Q: What does r2SCAN give for Ca<sub>4</sub>Co (space group Pm-3m)?
A: The electronic DOS in a window of about ±0.4 eV centered on the Fermi energy is 0.782 states/eV per atom.

Q: What does LDA+SOC give for MoSnO<sub>2</sub> (space group C2/m)?
A: The electronic DOS in a window of about ±0.4 eV centered on the Fermi energy is 0.523 states/eV per atom, the max. atomic spin moment m<sub>s</sub> is 1.377 μ_B and the largest orbital moment magnitude on any atom is 0.040 μ_B.

Task: estimate the MS2 result for InAl<sub>2</sub>N<sub>2</sub>P (space group Cm).
Answer: electronic DOS in a window of about ±0.4 eV centered on the Fermi energy 0.062 states/eV per atom

Q: What does optB88-vdW give for LaY<sub>3</sub>PSbBi<sub>2</sub> (space group Pm)?
A: The electronic DOS in a window of about ±0.4 eV centered on the Fermi energy is 0.201 states/eV per atom.